First-principles data

Q: What does Hartree-Fock give for Mo replacing Al in calcium titanate-type magnesium aluminum oxide (substitution level 1/12)?
A: The total spin magnetic moment of the cell is 3 μ_B and the maximum local spin moment is 2.043 μ_B.

Task: estimate the LDA+U result for In replacing Co in melilite-type Ca2CoSi2O7 (substitution level 1/4).
Answer: total spin magnetic moment of the cell 9.928 μ_B and maximum local spin moment 2.654 μ_B

Task: estimate the r2SCAN result for a neutral Si vacancy in CaGa2SiN4 (space group I-42m) (32-atom cell).
Answer: total spin magnetic moment of the cell 4 μ_B and maximum local spin moment 0.711 μ_B

Task: estimate the PBEsol result for Hf replacing Zn in ZnTe (zinc telluride) (6.25% Hf doping).
Answer: total spin magnetic moment of the cell 1.926 μ_B and maximum local spin moment 0.845 μ_B

Task: estimate the PBEsol result for Bi substituting for Ca in LiCaAlN2 (space group P21/c) (1 in 8).
Answer: total spin magnetic moment of the cell 1 μ_B and maximum local spin moment 0.114 μ_B

Q: What does PBEsol+U give for K replacing Cs in Cs2NpBr6 (space group Fm-3m, #225) (substitution level 1/8)?
A: The total spin magnetic moment of the cell is 12 μ_B and the maximum local spin moment is 3.330 μ_B.

Task: estimate the r2SCAN result for Cu replacing Fe in LiLa2FeO6 (space group R-3, #148) (substitution level 1/4) (remark: not the ground state).
Answer: total spin magnetic moment of the cell 9 μ_B and maximum local spin moment 2.458 μ_B

Q: What does vdW-DF2 give for a neutral Zn vacancy (next to 4 Se) in Cd3Zn2Se4Te (space group R3m, #160) (40-atom supercell) (remark: doubtful: the moment doesn't fit the electron count, so bands are partly filled on this k-mesh)?
A: The total spin magnetic moment of the cell is 0.764 μ_B and the maximum local spin moment is 0.148 μ_B.

Task: estimate the r2SCAN result for a neutral Rb vacancy in RbLaS2 (space group R-3m) (28-atom cell) (remark: doubtful: the moment doesn't fit the electron count, so bands are partly filled on this k-mesh).
Answer: total spin magnetic moment of the cell 0.836 μ_B and maximum local spin moment 0.056 μ_B

Task: estimate the PBEsol+SOC result for Ni replacing Mg in trirutile magnesium ditantalate (substitution level 1/4).
Answer: total spin magnetic moment of the cell 1.998 μ_B, maximum local spin moment 1.546 μ_B and magnitude of the largest atomic orbital magnetic moment 0.152 μ_B

Task: estimate the r2SCAN+D4 result for Se replacing I (site 3 of 6) in MgI2 (magnesium diiodide) (space group P3m1, #156) (substitution level 1/24).
Answer: total spin magnetic moment of the cell 1 μ_B and maximum local spin moment 0.552 μ_B

Q: What does LDA give for Zn substituting for In in InBiO4 (space group P2/c) (1 in 4) (remark: doubtful: a missing or small moment may come from starting with too little spin, or none)?
A: The total spin magnetic moment of the cell is 0.000 μ_B and the maximum local spin moment is 0.000 μ_B.